Simulation summary

| Formula | Space group | Case | Functional | Result |
|---|---|---|---|---|
| HfLi₂O₄Sr | #121 | (101) face | r²SCAN | surface energy σ 0.9 J/m^2 |
| cubic ZnS (110) deposited on Bi₂Al₄O₉ (001) | - | - | r2SCAN+rVV10 | W_sep 0.269 J/m^2; d_min (film–substrate) 2.00 angstrom; interface dipole Δ 1.82 eV |
| HfSiO₄ (100)/Zn₂SnO₄ (001) [spinel (100)] interface | - | - | r2SCAN+rVV10 with HSE06 band edges | valence band offset (HfSiO₄ relative to Zn₂SnO₄) -2.00 eV; conduction band offset (HfSiO₄ relative to Zn₂SnO₄) 2.47 eV |
| CdBr₂ (0001) [4H polytype]/trigonal La₂O₃ (0001) interface | - | - | r2SCAN+rVV10 with HSE06 band edges | valence band offset (CdBr₂ relative to La₂O₃) -1.79 eV; conduction band offset (CdBr₂ relative to La₂O₃) -3.18 eV |